We ran rev-vdW-DF2 on the band of the O-H stretch of hydrogen-bonded OH bonded to Si (the highest in wavenumber of 4 such; one mode per cell) at the reacting site before the step Si-O-H* + HfCl4 → Si-O-HfCl3* + HCl (earlier: SiCl4 binds at O-H and loses Cl as HCl, then H2O replaces the grafted group's Cl with OH, releasing HCl (three times)) on α-cristobalite SiO2(101) with a single-silanol density of 4.9 nm⁻² (1.6 nm² supercell) (remark: such values missed their lab check in r2SCAN+rVV10) and found that its harmonic vibrational frequency is 3505 1/cm.